Computed values

Compound & Symmetry & System & lab value & Theory & Calculated E$_{gap}$ [eV] \\
\hline
Sn$_{3}$HfO$_{8}$ & Pmmm & - & - & DFT-r2SCAN & 2.4 \\
Hf2SnPtS8 & P3m1 & - & - & DFT (LDA) & 0.7 \\
Re$_{4}$TiSc & F$\bar{4}$3m & on the lattice of ScTiMn4 & - & DFT-PBEsol & 0.0 \\
Bi$_{2}$Pt$_{2}$Pd & R$\bar{3}$m & -2% biaxial strain in the (0001) plane & - & DFT-HSE06 & 0.0 \\
SrSO4 & I41/amd & on the lattice of CaSO4 & - & DFT-HSE06 & 8.5 \\
Zn$_{2}$Ba$_{2}$AsSbF$_{2}$ & P4mm & -1.5% uniaxial strain along [100], other dimensions held & - & PBE0-1/3 & 1.7 \\
trinickel boride & R$\bar{3}$c & - & Ni3B (Pnma): band gap 0 eV (a metal, no gap) & WC & 0.0 \\
zinc-blende beryllium sulfide & F$\bar{4}$3m & - & band gap 5.5 eV & M06-SX & 4.2 \\
IrNaTe$_{2}$ & P6$_{3}$/mmc & -1.5% biaxial strain in the (0001) plane & - & DFT-HSE06 & 1.0 \\
Sn$_{4}$Cu$_{3}$ & C2/m & on the lattice of Au3Sn4 & - & DFT (LDA) & 0.0 \\
NiRuNb$_{2}$ & P4/mmm & on the lattice of W2RuNi & - & PBEsol+DMFT & 0.0 \\
V2CO & I41/amd & - & - & SG4 & 0.0 \\
NiRu$_{2}$ & P$\bar{6}$2m & - & - & HISS & 0.0 \\
HfS2 & P63mc & - & HfS2 (P-3m1): band gap 1.9 eV & r²SCAN+rVV10 & 1.4 \\
CdHg$_{2}$Te$_{3}$ & Imm2 & - & - & B1WC & 0.3 \\
NbAu5 & Cmmm & -2.4% uniaxial strain along [001], other dimensions held & - & DFT-r2SCAN & 0.0 \\
Cd2Hg3STe4 & Cm & -2.4% uniaxial strain along [010], other dimensions held & - & N12 & 0.0 \\
ZnCd3S2Te2 & Cm & - & - & r²SCAN50 & 3.7 \\
WV$_{2}$B$_{6}$ & R$\bar{3}$m & - & - & DFT-HSE06 & 0.0 \\
ScYS3 & R3c & - & - & DFT-HSE06 & 3.0 \\
Ni2AuSn2 & P3m1 & at 12 GPa & - & mBEEF & 0.0 \\
zinc metagermanate & C2/m & - & - & mBJ & 3.4 \\
Ir2CuZn & P4mm & - & - & r²SCAN+rVV10 & 0.0 \\
HAlS2 & R3m & - & - & DFT-HSE06 & 4.0 \\